| formula | space group | case | method | remark | result | expt. |
|---|---|---|---|---|---|---|
| rock-salt TiC | Fm-3m | - | LAK | - | near-Fermi-level density of states (DOS, window half-width ≈ 0.2 eV) 0.120 states/eV per atom; Hill shear modulus 196.6 GPa; Young's modulus (Voigt–Reuss–Hill average) 472.2 GPa; elastic stiffness constant C11 541.7 GPa; elastic stiffness constant C12 123.9 GPa; elastic stiffness constant C44 188.8 GPa | shear modulus 193.1 GPa, Young's modulus 451 GPa (NaCl type, 298 K), C11 500 GPa (NaCl structure), C12 113 GPa (NaCl structure), C44 178 GPa (single crystal, 298 K) |
| rhombohedral ZrMoCSi | R3m | - | revTPSS | - | near-Fermi-level density of states (DOS, window half-width ≈ 0.2 eV) 0.351 states/eV per atom; Fermi velocity averaged over the Fermi surface 3.031 10⁵ m/s | - |
| cubic CrFeCoSi | F-43m | - | DFT-r2SCAN | doubtful | near-Fermi-level density of states (DOS, window half-width ≈ 0.2 eV) 0.454 states/eV per atom; Fermi velocity averaged over the Fermi surface 2.401 10⁵ m/s; DOS spin polarization near EF 87.48 %; maximum atom-resolved spin moment 2.860 μB | - |
| rhombohedral MnCoNi6 | R-3m | - | DFT-r2SCAN | - | near-Fermi-level density of states (DOS, window half-width ≈ 0.2 eV) 1.073 states/eV per atom; DOS spin polarization near EF -73.20 %; maximum atom-resolved spin moment 3.475 μB | - |
| trigonal zirconium(IV) telluride (ZrTe2) | P-3m1 | - | r²SCAN+rVV10 | - | near-Fermi-level density of states (DOS, window half-width ≈ 0.2 eV) 0.279 states/eV per atom; Fermi velocity averaged over the Fermi surface 5.203 10⁵ m/s | - |
| D022 VNi3 | I4/mmm | - | DFT-PBEsol | - | near-Fermi-level density of states (DOS, window half-width ≈ 0.2 eV) 0.659 states/eV per atom; Fermi velocity averaged over the Fermi surface 2.744 10⁵ m/s | - |
| cubic WCu2Al | Fm-3m | - | DFT-PBE | - | near-Fermi-level density of states (DOS, window half-width ≈ 0.2 eV) 1.153 states/eV per atom; Fermi velocity averaged over the Fermi surface 2.498 10⁵ m/s; maximum atom-resolved spin moment 0.000 μB | - |
| orthorhombic CaCdZn | Ima2 | (001) plane strained biaxially by -3% | DFT-PBE | - | near-Fermi-level density of states (DOS, window half-width ≈ 0.2 eV) 0.540 states/eV per atom; mean in-plane stress (negative in compression) -3.075 GPa | - |